## FeNi2Se4 (space group No. 12)
WC results
magnetic moment: 0.31 Bohr magnetons per atom

## Mg2Pb2SnS5 (space group R3m), -2.4% uniaxial strain along [0001]
HSE06 results
computed E_g (direct): 1.073 eV
strain-induced change in total energy: 3.236 meV/atom
σ (uniaxial, tension positive): -1.872 GPa

## BaGaAlSe4 (space group No. 125)
r²SCAN results
calculated density: 4.451 g/cm3
average nearest-neighbor distance: 2.550 Å
unit-cell parameter a: 8.115 Å
lattice constant c: 6.231 Å
Se–neighbour distance averaged over the 2 closest atoms: 2.413 Å

## In6GaP4As3 (space group R3m)
HISS results
computed E_g (direct): 1.091 eV

## Ra2Mg4Se3S3 (space group No. 5)
PBEsol results
bulk modulus B: 52 GPa

## InGaAl3P5 (space group Imm2)
HSE06 results
computed energy band gap: 2.23 eV

## Ag2LaPtGa (space group No. 107), in the Mg2LaPtGa lattice
r²SCAN results
(ρλ)_c: 20.05 10⁻¹⁶ Ω m²

## Ba2ReH7 (space group No. 8), +1.6% (001) biaxial strain
HISS+SOC results
computed E_g (direct): 2.916 eV

## HfPtS4 (space group P-3m1)
PET-OMAD-S+D3(BJ) (machine-learned potential) results
formation energy: -1.12 eV per atom

## CdZnSn2O6 (space group R3), on the lattice of CoZnSn2O6
PBEsol results
min. optical phonon freq. at Γ (imag. as negative): 120.0 1/cm

## LuTaS4 (space group No. 15)
SevenNet-0 (machine-learned potential) results
formation energy: -1.29 eV per atom

## rhombohedral KNbO3 (space group No. 160), uniaxially strained by +4.5% along [11-20]
r²SCAN results
min. optical phonon freq. at Γ (imag. as negative): 157.3 1/cm
mean κ_lat (T = 300 K): 8.489 W m⁻¹ K⁻¹
phonon thermal conductivity perpendicular to the c-axis at room temperature: 8.402 W m⁻¹ K⁻¹
lattice contribution to the c-axis thermal conductivity at room temperature: 8.663 W m⁻¹ K⁻¹
mean phonon thermal conductivity κ_ph at room temperature, excluding phonon-isotope scattering: 8.533 W m⁻¹ K⁻¹
expt.: unstrained KNbO3 (orthorhombic, Amm2): thermal conductivity = 4 W/(m K)